{"compound": "In3B2P2As3", "space_group": "Cm", "method": "r2SCAN", "N(E) within ~0.4 eV of EF [states/eV per atom]": 0.041}
{"compound": "Y2Rh3Cu", "space_group": "R-3m", "method": "TM", "N(E) within ~0.4 eV of EF [states/eV per atom]": 0.747}
{"compound": "Y2PtCu4Ga3", "space_group": "P-4m2", "method": "r2SCAN", "N(E) within ~0.4 eV of EF [states/eV per atom]": 0.499}
{"compound": "Rh2CuAl8", "space_group": "C2/m", "system": "point defect Si_{Al} (13-fold site), 1 in 24", "method": "r²SCAN+SOC", "N(E) within ~0.4 eV of EF [states/eV per atom]": 0.250}
{"compound": "ordered Ta0.6Nb0.4N", "space_group": "P-6m2", "method": "r2SCAN", "N(E) within ~0.4 eV of EF [states/eV per atom]": 0.082}
{"compound": "ZrCl", "system": "neutral Cl-on-Zr antisite in a sheet, 36-atom cell", "method": "vdW-DF2", "N(E) within ~0.4 eV of EF [states/eV per atom]": 0.494}
{"compound": "Y4RuIr", "space_group": "C2/c", "method": "optB88-vdW", "N(E) within ~0.4 eV of EF [states/eV per atom]": 0.846}
{"compound": "Ba2ZnSi3", "space_group": "Fmmm", "system": "neutral point defect V_{Si} (site 1 of 2), 24-atom cell", "method": "HSE06", "N(E) within ~0.4 eV of EF [states/eV per atom]": 0.433}